TASK predicts that an N vacancy with added OH near the interface of Si3N4 on the polar faces of GaN (1.2 Å into the amorphous Si3N4 from interface 1, the Ga face, (0001), of GaN against Si3N4) (remark: one site in one model; a metastable level in HSE06; the passivant doesn't stay bonded at the defect; the same calculation in HSE06 missed its lab check) has a transition level above valence band of GaN (+2/+1) of 2.31 eV and a transition level above valence band of GaN (+1/0) of 1.54 eV.
r2SCAN on r2SCAN+rVV10 geometries gives a Ti atom (in C9H21O3Ti; bonded to 3 O, and to 2 O of the surface) of the adsorbed product of the step Ti(OiPr)4 → Ti(OiPr)3* + OiPr* on bare (-111) surface of monoclinic HfO2 (adsorbed at an areal density of 0.76/nm²) (remark: the product may have lower forms; less sure, as electrons probably drifted into a level that the hole pulls down) a Bader charge of Ti (with the core hole, counting its charge) of 2.02 e and an adsorbate's gain of Bader electrons with the core hole (which overstates the charge transfer) of 0.50.
PBE0-D3(BJ)/SMD//B3LYP-D4 gives the cleavage of the Si-N bond in Si(NHSiH3)(NH2)2-NH2 (Si3N4 cluster model) by aqueous HF in the presence of H3PO4 (associative mechanism, 3 additional explicit waters, preformed etchant complex at 1 mol/L) (remark: this method missed its lab check) a Gibbs energy of the fourth transition state relative to the separated reactants (Si-O breaks and H transfer, 25 °C) of -26.1 kJ/mol, a Gibbs energy of the fourth intermediate relative to the separated reactants (adduct, 25 °C) of -93.5 kJ/mol, a Gibbs energy of the fifth transition state relative to the separated reactants (Si-N breaks, 25 °C) of -52.7 kJ/mol and a Gibbs energy of the product complex relative to the separated reactants (25 °C) of -130.3 kJ/mol.
r2SCAN + T-matrix and Boltzmann transport gives interstitial Si (Si_i) in bixbyite In2O3 (space group Ia-3, cubic) (N_defect = 1e20 cm^-3, charge state +4, free-carrier scattering omitted) (remark: this method missed its lab check on dopants that give free carriers; the defect's scattering is probably a little low) a mean phonon-defect scattering rate (0.5 THz) of 0.31 ns⁻¹, a mean phonon-defect scattering rate (1 THz) of 6.5 ns⁻¹, a mean phonon-defect scattering rate (1.5 THz) of 50 ns⁻¹, a mean phonon-defect scattering rate (2 THz) of 120 ns⁻¹, a mean phonon-defect scattering rate (3 THz) of 180 ns⁻¹ and a mean phonon-defect scattering rate (4 THz) of 160 ns⁻¹.
r2SCAN meta-GGA gives Mg on Ga's site next to P on N's site in wurtzite GaN (space group P63mc) (in its lowest form at each charge) (remark: the pair may not be bound; not checked against measurements) a lowest principal value of the elastic dipole (positive if it expands the crystal) (charge -1, Fermi level at the valence band top) of 19.8 eV, a middle principal value of the elastic dipole (positive if it expands the crystal) (charge -1, Fermi level at the valence band top) of 20.7 eV and a highest principal value of the elastic dipole (positive if it expands the crystal) (charge -1, Fermi level at the valence band top) of 20.7 eV.
r2SCAN+rVV10 gives the band of the antisymmetric Si-Cl stretch of Cl bonded to Si (one mode per cell) at the reacting site after the step SiH2Cl2(g) → SiHCl2* + H* (at the two atoms of one dimer (bare Si and bare Si)) on bare Si(001) slab with the (2×1) reconstruction (2.4 nm² surface cell) (remark: not checked against measurements; the product may have lower forms) an infrared intensity (per cell, field normal to the surface) of 0.2 km/mol.
detailed balance with unit sticking on optB88-vdW//rev-vdW-DF2 gives Al(MeCp)(CH3)2 adsorbed on Al-terminated D023-ZrAl3(110) (remark: the same calculation in rev-vdW-DF2 missed its lab check on binding energies; some starts fell apart, so it may be short-lived) a log10 of the desorption rate constant in s⁻¹ (200 °C) of 3.5, a log10 of the desorption rate constant in s⁻¹ (300 °C) of 6.3 and a log10 of the desorption rate constant in s⁻¹ (400 °C) of 8.2.
ωB97M-V/SMD//B3LYP-D4 predicts that TS3 (Si–N bond cleavage, Si nitride model cluster Si(NHSiH3)F2-NHSiH3, aqueous H2PO4⁻ etchant) (3 further explicit waters, etchant at 1 mol/L, associative path; at this point: Si-N breaks) has a Si-N Wiberg bond order (bond to the leaving group) of 0.12, an intrinsic atomic orbital charge on the central Si of 1.97 e and an intrinsic atomic orbital charge on the leaving N of -1.01 e.